Task: estimate the RPBE ΔSCF on r2SCAN+rVV10 geometries result for a Cl atom (in AlCl2; bonded to Al, and to Ru of the surface) of reacted AlCl3 (split into AlCl2 (on Ru) and Cl (on Al and Ru)) on bare RuAl(110) (coverage 1.00 per nm²) (remark: its lab check passed, but had no case like this; other products may be lower).
Answer: Cl 2p3/2 core-electron binding energy (CEBE) from E$_{F}$ on a scale anchored to one measured line 198.72 eV

Q: What does HSE06 on r2SCAN geometries give for an O atom (bonded to 1 Ga and 2 Zn at 1.82 to 1.94 Å) in amorphous InGaZnO4 of low density (5.53 g/cm³) (defect-free, quenched sample 6) (remark: such values missed their lab check; a learned potential made the glass)?
A: The NQCC C_Q for ¹⁷O is 4.85 MHz.

Q: What does r2SCAN+rVV10//rev-vdW-DF2 give for RhCl3(ads) → RhCl2(ads) + Cl(ads) on the Rh(111) surface (remark: this method puts whole depositions too far uphill; the slab's lower magnetic state isn't used)?
A: The Δ$_{r}$E for separately adsorbed species is -0.42 eV.

Task: estimate the r2SCAN on HSE06 geometries result for an interstitial carbon atom (C$_{i}$) in β-Ga$_{2}$O$_{3}$ in C2/m, no. 12 (charge +3, spin 1/2, about Cs symmetry, nucleus: O with 1 C at 1.35 Å and 1 Ga at 1.96 Å, 1.35 Å from the atom with the most spin) (remark: this charge is never the stable one).
Answer: eQV_zz/h at the ¹⁷O nucleus -7.15 MHz and local spin population from Voronoi analysis 0.061 electrons

Q: What does ωB97M-V//r2SCAN+rVV10 give for the reaction Mg-O-H* + HfCl4 → Mg-O-HfCl3* + HCl (next cycle's ligand exchange; following O-H* + MgCp2 → O-Mg(C5H5)* + CpH and then O-Mg(C5H5)* + H2O → O-Mg(OH)* + CpH; the grafted Mg is bonded to two O and one OH of the surface) on α-cristobalite SiO$_{2}$(101) with single silanols (one OH per surface Si) at 4.9 per nm² (1.63 nm² simulation cell) (remark: not checked against measurements; other bonds change too; the reference surface relaxed to a lower form)?
A: The adsorption energy of the reactant before it reacts (negative values mean binding) is -2.36 eV, the E$_{rxn}$ (separated products vs. separated reactants) is -0.14 eV, the reaction energy from separated reactants to adsorbed products, before desorption is -0.53 eV and the desorption energy of the gaseous product is 0.39 eV.

Q: What does r²SCAN give for rhodium substituting for silicon (Rh$_{Si}$) in 4H-SiC (Si_h site, net magnetic moment 1 μB when the charge is 0 and 2 μB when it is -1) (remark: such barriers missed their lab check, and real ones can be far lower)?
A: The Marcus barrier for electron capture in charge state 0 is 0.21 eV and the Marcus barrier for hole capture in charge state -1 is 2.11 eV.

Task: estimate the HSE06 result for C on O's site in wurtzite ZnO in P63mc (charge 0, spin 1, about C1 symmetry, nucleus: O with 4 Zn at 1.98 to 2.01 Å, 3.15 Å from the atom with the most spin).
Answer: ¹⁷O Fermi contact term -12.5 MHz, ¹⁷O axial hyperfine parameter b with A∥ = a + 2b -3.99 MHz, local spin population from Voronoi analysis 0.047 electrons, integrated s spin density inside the atomic PAW sphere 0.003 electrons and site-projected net spin of p character (PAW sphere) 0.040 electrons

Q: What does r²SCAN give for a Zn atom (bonded to 4 O at 1.90 to 2.02 Å) in amorphous Ga-Zn oxide (Ga:Zn = 1:5) (defect-free, quenched sample 1) (remark: such values missed their lab check; a learned potential made the glass)?
A: The C_Q(⁶⁷Zn) is 17.7 MHz and the asymmetry parameter of the nuclear quadrupole interaction is 0.60.